TlRhTiMg (#216) / mTASK / m_e*: 1.32 m_0
CdLi2GeSe2Te2 (#42) / HSE12s / volume: 27.6 Å3/atom
RuWN (#10) / DFT (PBEsol) / lowest optical phonon frequency at Γ (imaginary shown as negative): 75.13 cm-1
YSH (P63/mmc) / PET-OMat-S (machine-learned potential) / volume: 15.2 Å3/atom
ScSr2O3H (#107) / HSE06 hybrid DFT / theoretical minimum vertical band gap: 5.716 eV
In4Al3P6Bi (#8) / r2SCAN+D3(BJ)-ATM / m_e*: 0.11 m_0
V2ZrO (#65) / PBEsol+DMFT / long-time d-shell moment in the paramagnet (maximum over sites): 0.428 μ_B / maximum instantaneous local moment of a d shell: 1.924 μ_B / quasiparticle mass renormalization: 1.410
CdZn4S2Te3 (R3m), +1.6% biaxial strain in the (10-10) plane, other dimensions held / HSE06 hybrid DFT (remark: without LO-TO splitting) / highest-frequency Γ mode without LO–TO splitting: 310 cm-1
Zn2GeO4 (#65) / HSE06 hybrid DFT / theoretical minimum vertical band gap: 3.056 eV; vs observed: Zn2GeO4 (R-3): band gap 4.68 eV
ε-SnCu3 (#59) / HISS (remark: without LO-TO splitting) / highest-frequency Γ mode without LO–TO splitting: 211 cm-1
SnGaO3 (#162) / DFT (PBEsol) (remark: doubtful) / c-axis lattice thermal conductivity at 300 K: 14.63 W/mK
NiCoLa2O6 (#148) / DFT (PBEsol) (remark: doubtful) / lowest optical phonon frequency at Γ (imaginary shown as negative): 60.84 cm-1
CaMgCu (I4mm) / DFT (PBEsol) / incompressibility: 41 GPa
Rh2Ta (#63), in the TaPt2 lattice / PBEsol+SOC / density of states within about 0.2 eV of the Fermi energy: 1.000 states/eV per atom
Mg5Co (P4/mmm) / DFT (PBEsol) / density of states within about 0.2 eV of the Fermi energy: 0.526 states/eV per atom / direction-averaged Drude plasma frequency: 5.358 eV / intraband plasma energy for polarisation parallel to the basal plane: 5.291 eV / Drude ħω_p (c-axis component): 5.489 eV / ⟨ρλ⟩ (orientational average): 12.61 10⁻¹⁶ Ω m² / resistivity–mean free path product in the basal plane: 13.45 10⁻¹⁶ Ω m²
Au3PdScHf (#44) / HSE06 hybrid DFT / density of states within about 0.4 eV of the Fermi energy: 0.265 states/eV per atom / E_mix (ref. Sc2PdAu3 and Hf2PdAu3, both P4mm): -24.14 meV/atom
GaBa3O (#221) / MACE-MPA-0 (machine-learned potential) / lowest optical phonon frequency at Γ (imaginary shown as negative): 23.38 cm-1
CdAt3 (C2) / DFT-LDA (remark: doubtful) / hole conductivity effective mass (directional harmonic mean): 1.033 m_0
ordered Mg0.5Zn0.5CuGa (#164), in the MgIr2ZnGa2 lattice / r2SCAN meta-GGA / ρ × λ parallel to the c axis: 8.558 10⁻¹⁶ Ω m²
Pb2Sn2CdTe5 (P3m1) / DFT (PBEsol) / volume: 33.1 Å3/atom
TlHSiF6 (#1) / r2SCAN meta-GGA / m_e*: 0.82 m_0
Ni2B (#140), +1% isotropic strain within the (001) plane / HSE06 hybrid DFT (remark: without LO-TO splitting) / highest-frequency Γ mode without LO–TO splitting: 442 cm-1
B7N4P3 (#119) / DFT (PBEsol) / theoretical minimum vertical band gap: 0.497 eV
ordered YBr2I0.5Cl0.5 (#8) / rVV10 (remark: without LO-TO splitting) / highest-frequency Γ mode without LO–TO splitting: 242 cm-1
HgZn5S4Te2 (Cm) / PET-MAD-S 1.6 (machine-learned potential) / incompressibility: 60 GPa
tetragonal perovskite NbSrO3 (#140) / PBEsol+DMFT / long-time d-shell moment in the paramagnet (maximum over sites): 0.163 μ_B / maximum instantaneous local moment of a d shell: 1.494 μ_B / quasiparticle mass renormalization: 1.227
Ni2FeS4 (#12), in the FeNi2Se4 lattice / SevenNet-0 (machine-learned potential) (remark: without LO-TO splitting) / highest-frequency Γ mode without LO–TO splitting: 302 cm-1
PbLi2GeS4 (#121), under uniaxial strain of +2.4% in the [001] direction / r2SCAN meta-GGA / a: 6.477 angstrom / lattice constant c: 8.060 angstrom / mass density: 4.144 g/cc / mean NN distance: 2.380 angstrom / shortest center-to-vertex distance in the Pb coordination polyhedron: 3.048 angstrom / distance from lead to the furthest atom in its first coordination sphere: 3.296 angstrom; vs observed: unstrained PbLi2GeS4 (tetragonal, I-42m): a = 6.522, c = 7.76 Å (173 K), density 4.244 g/cm³ (173 K, calculated from X-ray cell)
normal spinel Mg2SnO4 (Fd-3m) / DFT (PBEsol) / highest zone-center phonon frequency of the computed cell: 699.9 cm-1
beta-AlCo, +1% isotropic strain within the (111) plane / r2SCAN meta-GGA / density of states within about 0.2 eV of the Fermi energy: 0.415 states/eV per atom / mean Fermi velocity ⟨v_F⟩: 3.050 10⁵ m/s / ΔE vs. the undeformed cell: 3.188 meV/atom / avg. in-plane stress (+ = tension): 4.456 GPa
Ga3P2As (#115), in the In3P2As lattice / HSE12 / theoretical minimum vertical band gap: 0.559 eV
TlAgSe (#62) / r2SCAN meta-GGA / incompressibility: 45 GPa